Computed values

Task: estimate the HSE06-D3(BJ)//r2SCAN+rVV10 with a ωB97M-V cluster correction result for the etch step (*O)3SiF + H(g) → (*O)2SiHF + *O• (H• breaking the Si-O back bond, from the Si side) on amorphous SiO₂ surface with an F coverage of 4.1 nm⁻² (four-coordinate silicon site, initial bond distances 1.56 Å to fluorine and 1.61, 1.62 and 1.63 Å to oxygen, 1.45 nm² cell) (remark: r2SCAN+rVV10 missed its lab check on barriers; one patch of a glass that a learned potential made; one site of one small amorphous model; semilocal DFT tends to lower or remove radicals' barriers; the surface is metastable, as it has a lower form).
Answer: activation energy E_a, referenced to the adsorbed state 2.72 eV, energy of the TS referenced to the separated reactants 2.74 eV, activation energy of the reverse reaction 1.70 eV and overall activation energy, taken as the largest climb from any state to a later one 2.74 eV